First-principles data

## Ca2SbS (R-3m)
r2SCAN+rVV10 results
Re(ε) at 633 nm: 0.61
ε″(633 nm): 1.6

## lanthanum trifluoride (LaF$_3$) (P6$_3$/mmc)
r²SCAN results
B/G ratio: 3.47
longitudinal speed of sound: 5.33 km s⁻¹
transverse sound velocity: 2.43 km s⁻¹
average acoustic velocity: 2.74 km s⁻¹
Debye temperature (Θ$_D$): 341 K
minimal lattice thermal conductivity (k$_{min}$): 0.99 W m-1 K-1
measured: LaF3 (hexagonal, P-3c1): Debye temperature = 392 K